Simulation summary

r²SCAN + SOC predicts that MgCdSn2As4 in I-4 (remark: The undoped crystal's own electrons and holes change the coefficient by 10 μV/K or more up to 10¹⁸ per cm³ at 600 K and up to 10¹⁹ at 900 K, and the second set's often at heavier doping and lower temperature too. Those values, of which some even have their sign reversed, hang on the gap, and on giving electrons and holes the same relaxation time. r2SCAN usually makes a gap too narrow. HSE06 gives these bands a gap of 0.80 eV) has a Seebeck coefficient along a at zero doping and T = 300 K of -672 uV/K, a Seebeck coefficient along a at zero doping and T = 600 K of -323 uV/K, a Seebeck coefficient along a at zero doping and T = 900 K of -206 uV/K, an intrinsic Scc(300 K) of -630 uV/K, an intrinsic Scc(600 K) of -312 uV/K and an intrinsic Scc(900 K) of -195 uV/K. r²SCAN + SOC predicts that 2H delafossite copper indium oxide (remark: The undoped crystal's own electrons and holes change the coefficient by 10 μV/K or more up to 10¹⁹ per cm³ at 600 K and up to 10²⁰ at 900 K, and the second set's often at heavier doping and lower temperature too. Those values, of which some even have their sign reversed, hang on the gap, and on giving electrons and holes the same relaxation time. r2SCAN usually makes a gap too narrow. HSE06 gives these bands a gap of 1.68 eV) has a Seebeck coefficient α at 600 K without doping of -336 uV/K and a Seebeck coefficient α at 900 K without doping of -221 uV/K.